Formula, Space group, Case, Method, Remark, Result
COOH* dissociation to CO2* + H* on the CoAl(110) surface exposing both Al and Co, -, -, harmonic transition-state theory on rev-vdW-DF2, this method missed its lab check on barriers, log10 of the forward rate constant in s⁻¹ at 200 °C 4.1; log10 of the forward rate constant in s⁻¹ at 300 °C 5.7; log10 of the forward rate constant in s⁻¹ at 400 °C 6.8; base-10 logarithm of the per-site reverse rate constant in s⁻¹ at 300 °C and unit coverages -0.1
diamond cubic Si, Fd-3m, "Bi on Si's site next to interstitial N, charge +2", r2SCAN meta-GGA, such values missed their lab check; one k-point can split like atoms by about 0.3 eV; the frozen core may make Si's shifts 10 to 20% too large, "Si 2p BE(defective) − BE(pristine), initial state only, single atom, higher-valued of 2 kinds of site at 3.7 Å from the defect centre 1.12 eV; Si 2p XPS binding energy shift from the pristine host (initial-state approximation, one atom 4.2 Å away from the defect center) 0.96 eV; initial-state Si 2p BE shift vs. the perfect crystal (avg. of 2 atoms, 4.5 Å from defect center) 0.42 eV; initial-state Si 2p BE shift vs. the perfect crystal (avg. of 2 atoms, 4.8 Å from defect center) 0.31 eV; Si 2p XPS binding energy shift from the pristine host (initial-state approximation, one atom 5.4 Å away from the defect center) 0.65 eV"
substitutional F on the O site in amorphous Ga-Zn-O (Ga:Zn = 1:1), -, "Fermi level at the conduction band edge, reference states ½F2 and ½O2, oxygen site with original nearest neighbors Ga (1.91 Å) and Zn (1.98, 2.00, 2.02 Å)", r2SCAN meta-GGA, a learned potential made the glass; not checked against measurements; one site in one model; in a larger cell the conduction band may take its electrons, defect formation energy E^f[X^q] for q = -1 0.95 eV
gaseous TaCl(OMe), -, name: chloro(methoxo)tantalum, ωB97M-V//ωB97X-D3(BJ), a ground state's spin is unsure; spin-contaminated, spin multiplicity of the ground state 2
HfN, Fm-3m, O trapped at a vacancy of Hf, RPBE on rescaled r²SCAN geometries, not checked against measurements; a site further from the vacancy may bind it more, log10 of the vacancy-to-host-atom ratio at which half of the oxygen is trapped at 100 °C -2.7; log10 of the vacancy-to-host-atom ratio at which half of the oxygen is trapped at 400 °C -2.0; log10 of the vacancy-to-host-atom ratio at which half of the oxygen is trapped at 800 °C -1.7
H at an interstitial site in amorphous In-Zn oxide (In:Zn = 1:3 at. ratio), -, mean of the values at the individual sites, HSE06 (relaxed in HSE06), "a learned potential made the glass; not checked against measurements; the RPA puts such levels lower in energy; some of its traps are shallow in r2SCAN, and may ionise in a larger cell", "transition level (+/-) below Ec -0.95 eV; energy of the conduction band minimum relative to the (+1/-1) transition level, after any downhill hop at each charge -0.93 eV; position of the (+1/-1) defect level below the bottom of the conduction band (hydride centres only in the -1 state) -1.07 eV"
"polar Pca2₁ phase of ZrO2 with 12.5 cat.% La and compensating vacancies on 3.12% of O sites, the La filling adjacent cation planes perpendicular to b in turn", -, Zr28La4O62 cell at its equilibrium lattice parameters, r²SCAN+rVV10, -, cell volume normalised by the number of cation sites 35.22 Å³; mean polar displacement of the anions from their fluorite sites 0.241 Å
gas-phase ion-pair formation e⁻ + iPr-fmd → (CH3)2CHNCHNC(CH3)2⁺ + H⁻ + e⁻, -, "parent molecule: the neutral radical of the N,N'-diisopropylformamidinato ligand", ωB97M-V//ωB97X-D3(BJ), not checked against measurements, thermochemical threshold Eth(0 K) 8.73 eV
reaction Al(C2H5)(Cp)* → Al(Cp)* + C2H5* on Al-terminated γ-TiAl(110), -, -, harmonic transition-state theory on optB88-vdW//rev-vdW-DF2, the same calculation in rev-vdW-DF2 missed its lab check on barriers; the saddle has no imaginary mode on a rigid slab, log10 of the forward rate constant in s⁻¹ at 200 °C 12.3; log10 of the forward rate constant in s⁻¹ at 300 °C 12.3; log10 of the forward rate constant in s⁻¹ at 400 °C 12.4; base-10 logarithm of the per-site reverse rate constant in s⁻¹ at 300 °C and unit coverages 11.3
an isolated pair of neutral Ag and Ba atoms, -, "lowest electronic state found, spin-unrestricted", scalar-relativistic r²SCAN, -, expectation value of the total spin-squared operator S² at r = 2.4 Å 0.75; expectation value of the total spin-squared operator S² at r = 2.6 Å 0.75
Ge4 La3 Pd4, "Immm, no. 71", "relaxed using the r2SCAN functional, a the shortest axis and c the longest", HSE06 hybrid DFT, -, G/A (ballistic) across (001) 0.237 ×10¹⁵ S/m²; G/A (ballistic) across (100) 0.537 ×10¹⁵ S/m²; G/A (ballistic) across (010) 0.411 ×10¹⁵ S/m²; G/A (ballistic) across (110) 0.482 ×10¹⁵ S/m²; G/A (ballistic) across (101) 0.534 ×10¹⁵ S/m²; G/A (ballistic) across (011) 0.409 ×10¹⁵ S/m²
O-vacancy defect in a-In-Ga-Zn-O of metal composition In:Ga:Zn = 4:2:3 (atomic), -, "168-atom supercell, sample 6", HISS + transition-state theory with r²SCAN prefactors, a learned potential made the glass; not checked against measurements; corrected for the glass's own relaxation, "diffusion activation energy of the defect (charge state +2, 100–400 °C) 1.24 eV; log10 of the diffusion pre-exponential factor D0 in cm²/s, charge state +2, 100 to 400 °C -0.6"
surface reaction cyclo[C(CHCH)CHCHCHCH](ads) → cyclo[C(CHC)CHCHCHCH](ads) + H(ads) on Ru(0001), -, -, rev-vdW-DF2, -, "C–H distance in the transition state, breaking bond 1.61 Å; imaginary frequency of the transition state (magnitude, rigid slab) 809 cm⁻¹; Bader charge on the adsorbate in the transition state (net) -0.83 e; ZPE(TS) − ZPE(reactant state) -0.12 eV"
the reaction CH4* → CH3* + H* on Al/Ir-terminated IrAl(110), -, -, optB88-vdW//rev-vdW-DF2, not checked against measurements, reaction energy with each species adsorbed separately 0.00 eV
monoclinic-phase HfO2(010) capacitor with W(110) electrodes and 5.6 excess O atoms per nm², -, W atom (bonded to 2 O at 2.13 to 2.19 Å and 10 W at 2.64 to 3.25 Å; in the electrode's outer plane) in a stack, LAK ΔSCF on r²SCAN geometries, atoms' shifts narrowly missed their lab check; one small model of the interface, "W 4f7/2 BE (vs. EF, calibrated to one measured line) 31.28 eV; W 4f BE shift vs. the electrode-interior average 0.13 eV"
clean Mo(110), -, "surface Mo atom (bonded to 10 Mo, and to C and O of the adsorbate; 0.1 Å above the adsorbate-free surface's top heavy atom) beside reacted COS (split into CO (on Mo) and S (on Mo)), coverage 0.89 × 10¹⁴ cm⁻²", PBEsol ΔSCF on r²SCAN+rVV10 geometries, "its lab check passed, but had no case like this; other products may be lower", "Mo 3d5/2 BE (vs. EF, one-point calibration to experiment) 227.82 eV; binding energy offset of the molybdenum 3d5/2 photoemission peak from the substrate's own peak -0.07 eV"
reaction Ti(CH3CH(CH3)O)4(NH3)* → Ti(CH3CH(CH3)OH)(CH3CH(CH3)O)3(NH2)* on N/Ti-terminated TiN(100), -, -, harmonic transition-state theory on RPBE//rev-vdW-DF2, "only an estimate, as no saddle converged", "log10 of the forward rate constant in s⁻¹ at 200 °C -0.4; log10 of the forward rate constant in s⁻¹ at 300 °C 2.0; log10 of the forward rate constant in s⁻¹ at 400 °C 3.7; log10 kb(300 °C) in s⁻¹, backward reaction 1.9"
"4H-SiC(0001), with one H on each top Si atom", -, "reaction Si-H* + MoO2Cl2 → Si-MoO2Cl* + HCl (ligand exchange on a hydrogen-ended surface), 0.98 nm² surface cell", HSE06-D3(BJ)//r²SCAN+rVV10, not checked against measurements; a spin crossing wasn't calculated; on the hexagonally stacked one of this polytype's two terraces; the saddle covers only part of the step, activation barrier from the adsorbed state 0.99 eV; transition-state energy relative to the separated reactants 0.55 eV
tBuOH adsorbed on α-quartz SiO2(0001) with 9.7 geminal silanols per nm², -, "molecular adsorption, coverage 0.70 nm⁻²", RPBE-D3//r²SCAN+rVV10, the same calculation in r2SCAN+rVV10 missed its lab check, adsorption energy (negative if bound) -0.60 eV
unsupported (011) nanosheet comprising 8 cationic layers of orthorhombic Pca21-Hf0.5Zr0.5O2, -, "polarization along the c axis, alternating Hf/Zr layers, coverage of 1 HCl per 37 Å² on each surface", r²SCAN+rVV10, not checked against measurements; it may have no barrier to the lower form; sensitive to the arrangement of H; only metastable, vacuum level of the positively polarized surface relative to the negatively polarized surface -2.61 eV
amorphous Al2O3 on bixbyite In2O3(001), -, Al atom (bonded to 4 O at 1.75 to 1.81 Å; 2.1 Å from the defect's centre; 2.0 Å into the amorphous Al2O3 from the interface) at an O vacancy (charge +2; 1.2 Å into the amorphous Al2O3 from the interface) in a stack, PBEsol ΔSCF on HSE06 geometries, atoms' shifts narrowly missed their lab check; one small model of the interface; the frozen core made Al's shifts 12% off in test molecules, final-state shift ΔEFS(Al 2p) vs. the mean line inside a-Al2O3 without the defect -0.03 eV
Σ5 [001] asymmetric tilt CSL boundary joining the (740) and (810) planes in fcc copper, -, -, RPBE, the same calculation in r2SCAN missed its lab check, grain boundary energy per unit area 0.823 J m⁻²
alpha-Al2O3, R-3c, "C on Al's site next to Mg on Al's site, charge 0, C1 symmetry", PBEsol at r²SCAN's lattice, -, "interatomic distance d_C–O from the defect C, averaged over 3 adjacent O atoms 1.300 Å"
Pd (palladium), "Fm-3m, no. 225", "shear plane (111), shear direction [11-2], remaining stresses zero", r2SCAN meta-GGA, "a lower, probably false magnetic state was set aside", stiffness of the softest long-wavelength acoustic mode at a shear strain of 17.5% 7.4 GPa
Al2O3 on (001) germanium, -, O atom (bonded to 3 Al at 1.76 to 1.89 Å; 4.9 Å into the amorphous Al2O3 from the interface) in a stack, HSE06 hybrid DFT, one small model of the interface, O IAO charge (ground state) -0.90 e
bare wurtzite ZnO(10-10), -, "ordered monolayer of the thiol C18H38S (R-SH → RS* + H*, R = octadecyl, H* on a surface anion), surface density 3.98 molecules per nm², 2 in each cell", optB88-vdW on rev-vdW-DF2 geometries, this kind of calculation missed its lab check; such changes were mostly too negative, coating-induced work function change Δφ from the vacuum level shift under flat-band conditions -0.78 eV
AlN (aluminium nitride), "P63mc, no. 186", "N vacancy at the threading screw (c-type) dislocation, b = [0001], line direction [0001], lowest-energy core found, one defect every 10.0 Å along the line", HSE06 on r²SCAN geometries, the same calculation in r2SCAN missed its lab check in Si, binding energy to the dislocation in charge state +1 (positive = attractive) 3.58 eV; binding energy to the dislocation in charge state 0 (positive = attractive) 4.52 eV; binding energy to the dislocation in charge state -1 (positive = attractive) 5.93 eV
gaseous Si2H4, -, name: disilene, r²SCAN-D4//ωB97X-D3(BJ), not checked against measurements, VDE of the anion 1.74 eV
SiO2 on (110) silicon, -, "O atom (bonded to 2 Si at 1.63 to 1.64 Å with an angle of 144°; 3.3 Å from the defect's centre; 0.9 Å into the amorphous SiO2 from the interface) at a Si dangling bond (backed by three Si, a centre of the Pb family) (charge +1; 1.0 Å into the Si from the interface) in a stack", r²SCAN ΔSCF on HSE06 geometries, atoms' shifts narrowly missed their lab check; one small model of the interface, O 1s core-level shift with respect to the mean binding energy in the interior of a-SiO2 without the defect -0.52 eV
O vacancy near the interfaces of HfO2 over SiO2 on Si(110), -, "interface 2: first SiO2/HfO2 interface, depth in amorphous HfO2: 1.5 Å, nearest neighbors of site: 3 Hf", HSE06 hybrid DFT, one site in one model, net spin magnetic moment in charge state 0 0.00 μB; minimum Hf–Hf distance across the vacancy (q = 0) 3.07 Å
Si dangling bond (backed by two Si and one Ge) with added F near the interface of SiO2 on Si0.75Ge0.25(110) strained to Si, -, "located in Si0.75Ge0.25, interface 2 at a distance of 0.9 Å", HSE06 hybrid DFT, one site in one model; shallow levels aren't counted; a lower structure may be missing, stable charge from the valence band maximum to the conduction band minimum of Si0.75Ge0.25 0.00 e
SiI3CH3(ads) on NbSi2(10-12) with Si termination, -, -, rev-vdW-DF2, "an adsorbed state has a lower form, perhaps behind a barrier", ΔZPVE on adsorption 0.01 eV; adsorbate net charge from Bader charge analysis 0.02 e; adsorption-induced work function change at a coverage of one adsorbate per 1.53 nm² -0.89 eV; upper end of the adsorbate's harmonic vibrational spectrum 3037 cm⁻¹